{"formula": "Ruddlesden-Popper Sr2ZrO4", "sg": "I4/mmm, tetragonal", "case": "-2.4% strain applied along the [001] axis", "xc": "WC", "direction-averaged hole mass mh (harmonic mean) [m₀]": 1.465, "ΔE vs. the undeformed cell [meV atom⁻¹]": 6.082, "uniaxial tensile stress (negative in compression) [GPa]": -5.364}
{"formula": "beta-quartz SiO2", "case": "uniaxial [1-100] strain of +4.5%, laterally clamped", "xc": "GLLB-SC", "remark": "doubtful", "direction-averaged hole mass mh (harmonic mean) [m₀]": 2.930}
{"formula": "C1 Ga1 Li1", "sg": "P6_3/mmc, hexagonal", "xc": "PBEsol+D3(BJ)", "direction-averaged hole mass mh (harmonic mean) [m₀]": 0.332}
{"formula": "TiWO5", "sg": "I4mm", "xc": "DFT (LDA)", "remark": "doubtful", "direction-averaged hole mass mh (harmonic mean) [m₀]": 1.444}
{"formula": "y-Y2Si2O7", "case": "+1% strain applied along the [100] axis", "xc": "DFT (PBE)", "direction-averaged hole mass mh (harmonic mean) [m₀]": 4.455}
{"formula": "Na6 O8 Si1 W1", "sg": "P2, monoclinic", "case": "(100) biaxial strain, ε∥ = +1%, ε⊥ = 0", "xc": "DFT (PBEsol)", "remark": "doubtful", "direction-averaged hole mass mh (harmonic mean) [m₀]": 3.017}
{"formula": "Al5PAs4", "sg": "R3m", "xc": "DFT (LDA)", "direction-averaged hole mass mh (harmonic mean) [m₀]": 0.256}
{"formula": "Ge1 Li1 O5 Ta1", "sg": "C2/c, monoclinic", "xc": "DFT (PBE)", "remark": "doubtful", "direction-averaged hole mass mh (harmonic mean) [m₀]": 3.572}
{"formula": "K1 Na1 Nb2 O6", "sg": "R3, rhombohedral", "xc": "DFT (PBEsol)", "remark": "doubtful", "direction-averaged hole mass mh (harmonic mean) [m₀]": 1.835}
{"formula": "Bi2 Ge1 O6 Zn1", "sg": "R3, rhombohedral", "case": "in the ZnBi2SnO6 lattice", "xc": "DFT (PBE)", "remark": "doubtful", "direction-averaged hole mass mh (harmonic mean) [m₀]": 2.797}
{"formula": "Ba1 O6 Sr1 Ti2", "sg": "P4mm, tetragonal", "xc": "DFT (r2SCAN)", "direction-averaged hole mass mh (harmonic mean) [m₀]": 1.282}
{"formula": "Ge2 Sb1 Sc1 Te5", "sg": "P3m1, trigonal", "xc": "rev-vdW-DF2", "direction-averaged hole mass mh (harmonic mean) [m₀]": 0.129}
{"formula": "Ag1 As1 Au1 K4 Sb1", "sg": "Cm, monoclinic", "xc": "DFT (PBE)", "direction-averaged hole mass mh (harmonic mean) [m₀]": 1.441}
{"formula": "O6 Pb2 Sn1 Zr1", "sg": "P4mm, tetragonal", "xc": "DFT (r2SCAN)", "direction-averaged hole mass mh (harmonic mean) [m₀]": 1.081}
{"formula": "FeAsS", "sg": "P21/c", "case": "-3% biaxial strain in the (100) plane, other dimensions held", "xc": "optB88-vdW", "remark": "doubtful", "direction-averaged hole mass mh (harmonic mean) [m₀]": 1.267}
{"formula": "Al1 In2 P2 Sb1", "sg": "I-4m2, tetragonal", "xc": "PW91", "remark": "doubtful: the gap is so narrow that the bands may be inverted", "direction-averaged hole mass mh (harmonic mean) [m₀]": 0.090}